DFT results

## amorphous In-Ga oxide (In:Ga = 2:1), O atom (bonded to 3 In and 1 Ga at 1.84 to 2.34 Å), defect-free, quenched sample 6
HSE06 on r2SCAN geometries results
remark: such values missed their lab check; a learned potential made the glass
¹⁷O NMR quadrupolar coupling parameter C_Q: -2.99 MHz

## amorphous In-Ga-O with In:Ga = 1:2, O atom (bonded to 2 In and 2 Ga at 1.93 to 2.21 Å), pristine, quenched model 8
r²SCAN results
remark: such values missed their lab check; a learned potential made the glass
¹⁷O NMR quadrupolar coupling parameter C_Q: 1.29 MHz
electric-field-gradient (EFG) asymmetry η: 0.85

## amorphous In-Ga-O with In:Ga = 1:5, O atom (bonded to 1 In and 2 Ga at 1.83 to 2.14 Å) (the higher in coupling of 2 such), pristine, quenched model 5
r²SCAN results
remark: such values missed their lab check; a learned potential made the glass
¹⁷O NMR quadrupolar coupling parameter C_Q: 5.30 MHz
electric-field-gradient (EFG) asymmetry η: 0.40

## amorphous oxide with a metal composition of In:Ga:Zn = 2:1:3, O atom (bonded to 2 In and 2 Zn; 3.28 Å from the defect) at an O vacancy holding two H (charge +2; as one H on metal and a hydroxyl; the missing O was bonded to 3 In and 1 Zn; nearest metals In at 2.1 Å, In at 2.1 Å, Zn at 2.5 Å, In at 2.6 Å and Zn at 3.2 Å)
r²SCAN results
remark: such values missed their lab check; a learned potential made the glass
¹⁷O NMR quadrupolar coupling parameter C_Q: -3.31 MHz
electric-field-gradient (EFG) asymmetry η: 0.68

## amorphous oxide with a metal composition of In:Ga:Zn = 1:4:1, O atom (bonded to 1 In and 2 Ga; 2.77 Å from the defect) at an O vacancy holding one H (charge +1; as H on metal; the missing O was bonded to 1 In, 1 Ga and 1 Zn; nearest metals Ga at 2.1 Å, Zn at 2.1 Å, In at 2.7 Å, Ga at 2.7 Å and Zn at 3.1 Å)
LAK on r2SCAN geometries results
remark: such values missed their lab check; a learned potential made the glass
¹⁷O NMR quadrupolar coupling parameter C_Q: 5.04 MHz

## amorphous Ga-Zn oxide (Ga:Zn = 2:1), O atom (bonded to 2 Ga and 1 Zn at 1.80 to 2.13 Å), defect-free, quenched sample 7
HSE06 on r2SCAN geometries results
remark: such values missed their lab check; a learned potential made the glass
¹⁷O NMR quadrupolar coupling parameter C_Q: 5.36 MHz

## amorphous Ga-Zn-O with Ga:Zn = 5:1, O atom (bonded to 2 Ga and 1 Zn; 2.67 Å from the defect) at an O vacancy holding one H (charge +1; as H on metal; the missing O was bonded to 3 Ga; nearest metals Ga at 1.6 Å, Ga at 1.9 Å, Ga at 2.3 Å, Ga at 3.2 Å and Ga at 3.6 Å)
HSE06 on r2SCAN geometries results
remark: such values missed their lab check; a learned potential made the glass; includes a lasting rearrangement of the glass
¹⁷O NMR quadrupolar coupling parameter C_Q: 5.44 MHz

## amorphous oxide with a metal composition of In:Ga:Zn = 4:1:1, O atom (bonded to 2 In and 1 Zn; 2.66 Å from the defect) at an O vacancy holding one H (charge -1; as H on metal; the missing O was bonded to 3 In; nearest metals In at 2.0 Å, In at 2.1 Å, In at 2.3 Å, In at 3.1 Å and In at 3.3 Å)
LAK on r2SCAN geometries results
remark: such values missed their lab check; a learned potential made the glass; metals trap two of the electrons, and in HSE06 such forms are almost never as stable as charge +1; includes a lasting rearrangement of the glass
¹⁷O NMR quadrupolar coupling parameter C_Q: 5.67 MHz

## amorphous In-Zn-O with In:Zn = 1:2, O atom (bonded to 2 In and 2 Zn; 3.14 Å from the defect) at interstitial H (charge +1; as a hydroxyl; nearest metals Zn at 2.3 Å, Zn at 2.4 Å, Zn at 2.5 Å, In at 2.6 Å and Zn at 2.7 Å)
LAK on r2SCAN geometries results
remark: such values missed their lab check; a learned potential made the glass; includes a lasting rearrangement of the glass
¹⁷O NMR quadrupolar coupling parameter C_Q: 2.42 MHz

## amorphous In-Zn oxide (In:Zn = 1:1), O atom (bonded to 2 In and 2 Zn; 2.76 Å from the defect) at interstitial H (charge -1; as H on metal; nearest metals Zn at 1.7 Å, Zn at 1.8 Å, Zn at 2.8 Å, Zn at 3.1 Å and In at 3.5 Å)
r²SCAN results
remark: such values missed their lab check; a learned potential made the glass; usually not the lowest form at this charge
¹⁷O NMR quadrupolar coupling parameter C_Q: 1.28 MHz
electric-field-gradient (EFG) asymmetry η: 0.60

## amorphous oxide with a metal composition of In:Ga:Zn = 2:1:2, O atom (bonded to 1 Ga and 2 Zn; 1.93 Å from the defect) at an O vacancy (charge +2; the missing O was bonded to 1 In and 3 Zn; nearest metals Zn at 1.9 Å, Zn at 2.4 Å, Zn at 2.4 Å, In at 2.6 Å and Zn at 3.1 Å)
LAK on r2SCAN geometries results
remark: such values missed their lab check; a learned potential made the glass
¹⁷O NMR quadrupolar coupling parameter C_Q: 3.82 MHz

## amorphous In-Ga-Zn oxide (In:Ga:Zn = 4:2:3), O atom (bonded to 2 In, 1 Ga and 1 Zn; to 2 In and 1 Ga without the defect; 2.72 Å from the defect) at an O vacancy holding one H (charge -1; as H on metal; the missing O was bonded to 1 In, 1 Ga and 2 Zn; nearest metals Zn at 1.6 Å, Ga at 1.7 Å, Zn at 2.0 Å, In at 2.6 Å and Zn at 3.2 Å)
HSE06 on r2SCAN geometries results
remark: such values missed their lab check; a learned potential made the glass; it may ionize in a larger cell; metals trap two of the electrons, and in HSE06 such forms are almost never as stable as charge +1
¹⁷O NMR quadrupolar coupling parameter C_Q: -4.01 MHz

## amorphous oxide with a metal composition of In:Ga:Zn = 3:2:1, O atom (bonded to 2 In and 1 Ga; 2.70 Å from the defect) at interstitial H (charge -1; as a hydroxyl; nearest metals In at 2.5 Å, In at 2.6 Å, Ga at 2.6 Å, In at 2.6 Å and In at 2.8 Å)
LAK on r2SCAN geometries results
remark: such values missed their lab check; a learned potential made the glass; it may ionize in a larger cell; metals trap two of the electrons, and in HSE06 such forms are almost never as stable as charge +1
¹⁷O NMR quadrupolar coupling parameter C_Q: 3.22 MHz

## amorphous Ga<sub>2</sub>O<sub>3</sub>, O atom (bonded to 3 Ga; 3.89 Å from the defect) at an O vacancy (charge +2; the missing O was bonded to 4 Ga; nearest metals Ga at 2.1 Å, Ga at 2.2 Å, Ga at 2.3 Å, Ga at 2.5 Å and Ga at 3.4 Å)
LAK on r2SCAN geometries results
remark: such values missed their lab check; a learned potential made the glass
¹⁷O NMR quadrupolar coupling parameter C_Q: 4.18 MHz

## amorphous In2O3, O atom (bonded to 3 In at 2.06 to 2.13 Å), defect-free, quenched sample 7
HSE06 on r2SCAN geometries results
remark: such values missed their lab check; a learned potential made the glass
¹⁷O NMR quadrupolar coupling parameter C_Q: 2.32 MHz

## amorphous Ga-Zn-O with Ga:Zn = 1:2, O atom (bonded to 2 Ga and 1 Zn; 2.84 Å from the defect) at interstitial H (charge -1; as a hydroxyl; nearest metals Zn at 2.5 Å, Zn at 2.6 Å, Ga at 2.7 Å, Zn at 2.7 Å and Ga at 2.7 Å)
LAK on r2SCAN geometries results
remark: such values missed their lab check; a learned potential made the glass; metals trap two of the electrons, and in HSE06 such forms are almost never as stable as charge +1; includes a lasting rearrangement of the glass
¹⁷O NMR quadrupolar coupling parameter C_Q: 5.26 MHz